First-principles data

Crystal; Symmetry; Case; Functional; Remark; Theoretical E_g [eV]; experimental value
In3Ga2AsSb4; R3m; on the lattice of In3Al2AsSb4; HISS; -; 0.39; -
orthorhombic CsMg2Cd2As3; Pmmm, #47; same cell size and shape as CsMg2Zn2As3; HSE; -; 1.13; -
orthorhombic Sr2OI2; Ibam, #72; -; DSH; -; 5.61; -
NaLi3TiS4; P-43m; -; evGW0@PBEsol; -; 5.45; -
tetragonal Nb3Ru4Ag; I4/mmm, #139; -; optB88-vdW; -; 0.00; -
monoclinic HgTlInSnI4; Cm, #8; -; HSE; -; 2.14; -
orthorhombic Ru3Zn2Si; Cmmm, #65; same cell size and shape as Ru3Al2Si; MS0; -; 0.00; -
tetragonal TiAu4; I4/m, #87; ε_[100] = +0.75%, uniaxial; r²SCAN-L; -; 0.00; -
tetragonal RhPt2Sn; P4/mmm, #123; ε_[110] = -2.4%, uniaxial; rev-vdW-DF2; -; 0.00; -
Mg3Sb2; P-3m1; +1.5% uniaxial strain along [0001], other dimensions held; HSE; -; 0.62; unstrained Mg3Sb2 (hexagonal, P-3m1): band gap 0.82 eV
orthorhombic ordered Mg0.5Cd0.25Zn0.25Te; Pmm2, #25; -; TASK; -; 2.91; -
tetragonal AgPbSeF; P4/nmm, #129; (001) biaxial strain, ε = -1.5%; N12; -; 1.29; -
Al2In2P3As; P3m1; -; LDA; -; 1.29; -
cubic Ti3TaO; Pm-3m, #221; -; HSE; -; 0.00; -
rhombohedral Pb3Sn2Se4Te; R3m, #160; under +6.75% shear between [0001] and [1-100]; optB88-vdW; doubtful: the gap is so narrow that the bands may be crossed or inverted; 0.11; -
monoclinic ScAu4; C2/m, #12; -; PBEsol+SOC; -; 0.00; -
monoclinic ordered KYSe0.5S1.5; Cm, #8; -; HISS; -; 3.63; -
rhombohedral SrNiF6; R-3m, #166; (11-20) biaxial strain, ε = -3%; mTASK; -; 2.42; -
monoclinic Cs2ThPbS4; P2/m, #10; -; HSE; -; 2.51; -
tetragonal Cu2GaScTe4; I-4, #82; -; GW (G0W0@r²SCAN); -; 1.29; -
orthorhombic Ga2AlP2As; Imm2, #44; (010) biaxial strain, ε = +2%; GGA-PBEsol; -; 1.27; -
Sc3CoPd2Ag3Zn3; Imm2; -; AM05; -; 0.00; -
trigonal La3Sb2Te; P-3m1, #164; -; TM; -; 0.00; -
NaAlSe2; R3m; -; r²SCAN+D3(BJ); -; 2.06; -